- MoReSn<sub>2</sub>S<sub>8</sub> (P3m1), neutral S vacancy (site 7 of 8), 36-atom cell: DFT (LDA) D(E) averaged from about 0.4 eV below to about 0.4 eV above E<sub>F</sub> 0.344 states/eV per atom
- Al<sub>2</sub>SbBi (P-4m2), neutral Al vacancy, 32-atom cell, from the pure elements: PBE+D3(BJ) (remark: doubtful: it includes the strain energy of another functional's geometry) defect formation energy 0.89 eV
- HfZr2Ti3N6 (Cm), S substituting for N (next to 1 Hf, 3 Ti and 2 Zr), 4.17% S: DFT-PBEsol D(E) averaged from about 0.4 eV below to about 0.4 eV above E<sub>F</sub> 0.385 states/eV per atom
- Rb4HCl3 (P4/mmm), (110) surface, 16.1 Å film: HSE06@PBE CBM depth below vacuum 0.79 eV
- α-Na<sub>2</sub>MgPb(10-10), 8.9 Å film: TPSS (remark: doubtful: it includes the strain energy of another functional's geometry) E<sub>surf</sub> 0.57 J m⁻²
- wurtzite BN(11-20), 7.6 Å film: DFT-r2SCAN calculated VBM–CBM gap 4.56 eV; vs observed: bulk BN (hexagonal, P63/mmc): band gap = 6.0 eV
- NiAu (R-3m), (10-10) surface, 6.5 Å film: DFT-PBE mean distance to the closest neighbouring atom 2.558 Å, film thickness (nucleus to nucleus) 5.418 Å, min. internuclear distance 2.424 Å
- GaAl<sub>4</sub>Sb<sub>5</sub> (R3m): DFT-PBEsol (remark: without LO-TO splitting) highest optical phonon frequency at Γ 326 cm^-1
- Ca<sub>4</sub>SiGe(101) (P4/mmm), 4.1 Å film: DFT-PBEsol E<sub>surf</sub> 0.53 J m⁻²
- Ge<sub>3</sub>Si<sub>3</sub>N<sub>8</sub> (P-6): DFT-PBEsol a-axis lattice constant 7.833 Å, unit-cell parameter c 2.994 Å
- Fe<sub>2</sub>PCl (P4mm): r2SCAN+rVV10 (remark: doubtful) mean atomic volume 16.1 Å³/atom
- WSeTe (P-3m1), sheet, 2 layers: r2SCAN+D3(BJ) (remark: doubtful) ionisation energy 5.50 eV
- BaCdSbF (P4/nmm), (100) surface, 9.3 Å film: DFT-PBE (remark: doubtful) min. internuclear distance 2.532 Å
- Cd<sub>2</sub>I<sub>3</sub>Cl (R-3m): PBEsol+D3 electron band mass 0.56 mₑ
- HfZrTiSiO<sub>8</sub> (P2): DFT-r2SCAN calculated VBM–CBM gap 3.10 eV
- sphalerite-type CdSe, Te-for-Se substitution, 1 in 16: DFT-PBEsol a-axis lattice constant 6.115 Å, average of the 4 shortest interatomic distances from the doping site 2.779 Å, change in cell volume per atom 1.248 %